{"compound": "tetragonal Al₅Pt₄Cu", "space_group": "P4/m", "method": "PBEsol", "V/N [Å³/atom]": 14.1}
{"compound": "monoclinic Ga₂PbCaO₅", "space_group": "Cm", "method": "PBEsol", "isotropic aggregate VP [km s⁻¹]": 5.397, "polycrystalline transverse sound velocity [km s⁻¹]": 2.720, "Debye temperature derived from elastic moduli [K]": 387.8}
{"compound": "NaLaTe2", "space_group": "R-3m", "method": "TM", "V/N [Å³/atom]": 33.4}
{"compound": "Si3Ge2Sn", "space_group": "I-4m2", "system": "-1.2% uniaxial strain along [001]", "method": "PBEsol on HSE06 bands+SOC", "remark": "doubtful", "one-third of the trace of the electron mobility tensor at 300 K [cm² V⁻¹ s⁻¹]": 704.8, "electron mobility along the stress direction at 300 K [cm² V⁻¹ s⁻¹]": 90.23, "mean transverse electron mobility (⊥ to the loading axis, 300 K) [cm² V⁻¹ s⁻¹]": 1012}